DFT results

When Cu2AlInF8 [Immm] is calculated with DFT (PBE), the density is 4.131 g/cm³, the average distance from each atom to its closest neighbor is 1.950 Å, the cell parameter a is 6.317 Å, the b-axis lattice constant is 6.796 Å, the c is 7.881 Å and the average bond length from In to its 6 closest atoms is 2.154 Å.
We ran PET-MAD-S 1.6 (machine-learned potential) on In substituting for Sn in Cs2SnI6 [Fm-3m] (1 in 4) and found that its energy of substitution is -0.14 eV.
When La3Pb7 [Cmmm] is calculated with DFT (LDA), the DOS near E_F (about ±0.2 eV) is 0.491 states/eV per atom.
We ran hybrid DFT (HSE06) on a two-dimensional (2D) nanosheet of chromium(III) chloride and found that its CBM depth below vacuum is 4.28 eV.
We ran DFT (PBEsol) on a film, in (0001) orientation, of scandium oxide (thickness of about 7 Å, with substitution of the outermost O by S) and found that its workfunction is 5.64 eV.
We ran DFT (PBEsol) on the (100) surface of LiNiO2 [C2/m] (9.5 Å film) and found that its specific surface energy is 1.22 J m⁻².
When SnSi5C6 [P3m1] is calculated with DFT (PBEsol), the cell parameter a is 3.163 Å and the c is 15.59 Å.
When the (010) surface of demicheleite-(I) (BiSI) [Pnma] (8.3 Å film) is calculated with DFT (r2SCAN), the specific surface energy is 0.26 J m⁻².
When a film, in (10-10) orientation, of titanium (thickness of about 13 Å, with substitution of the outermost Ti by Ta) is calculated with DFT (PBE), the average distance from each atom to its closest neighbor is 2.810 Å, the geometric thickness (center to center of the outermost atoms) is 10.49 Å and the distance from a substituent to the closest unsubstituted atom of the slab is 2.773 Å.
When YSc4AlInN7 [Cm] is calculated with SevenNet-0 (machine-learned potential), the bulk modulus B is 192 GPa.
When the (100) surface of Te2Se [C2] (7.2 Å thick film) is calculated with DFT (r2SCAN) (remark: doubtful: the k-points may have missed a band edge, or a crossing of bands), the ionization potential is 5.00 eV.
When Si substituting for As in GaAlAsSb [P3m1] (25% Si) is calculated with DFT (PBE), the cell parameter a is 4.174 Å, the c is 7.029 Å, the avg. dopant–NN distance (4 neighbors) is 2.446 Å and the relative change in volume per atom is -0.648 %.
When GaB4N5 [R3m] is calculated with DFT (r2SCAN), the cell parameter a is 2.684 Å and the c is 33.28 Å.
When PtNiGeSi [P2_1/m] is calculated with MACE-MPA-0 (machine-learned potential), the volume per atom is 14.6 Å³/atom.
We ran DFT (PBE) on the point defect Li_Ti⁰ in LiTiO2 [I4_1/amd] (32-atom supercell, elemental reference states) and found that its E_f is 0.05 eV.
We ran DFT (PBE) on ruthenium dioxide [P4_2/mnm] and found that its cell parameter a is 4.526 Å and its c is 3.120 Å. As measured, it has a = 4.51, c = 3.11 Å (tetragonal).
We ran DFT (r2SCAN) on ordered Ge0.5Si0.5O2 [I4_1md] and found that its theoretical direct band gap is 3.665 eV.
We ran MACE-MPA-0 (machine-learned potential) on the point defect Hf_Sn in CsRbSnI6 [F-43m] (substituted fraction x = 1/4) and found that its energy of substitution is -3.04 eV.
We ran PBE+D3 on the (010) surface of Zn3S2Se [Cc] (11.4 Å thick film) and found that its CBM depth below vacuum is 3.48 eV.
When the (11-20) surface of MgGeN2 [P3m1] (9.6 Å film) is calculated with DFT (PBEsol), the ionization potential is 4.84 eV.
When the (100) surface of HfNbO4 [Pmmn] (3.6 Å thick film) is calculated with PW91, the workfunction is 3.50 eV.
We ran DFT (PBE) on Mg2GaAl3O8 [C2/m] and found that its cell parameter a is 10.00 Å, its b-axis lattice constant is 5.758 Å and its c is 5.842 Å.
We ran SevenNet-l3i5 (machine-learned potential) on Ge2Ga2Te5 [P-3m1] (remark: doubtful: it includes the strain energy of another functional's geometry) and found that its formation energy per atom is -0.14 eV per atom.
When the point defect Va_V⁰ in VGe3 [Pm-3n] (supercell of 32 atoms, under vanadium-rich conditions) is calculated with DFT (PBE), the E_f is 0.77 eV.